First-principles data

gaseous Hf(N(CH3)2)4 by PBE0-D3(BJ) => Hf-L bond length (L = N donor atom, central Hf) 2.036 Å, q_IAO(Hf) of the central atom 1.38 e, Bader charge on the central Hf 2.45 e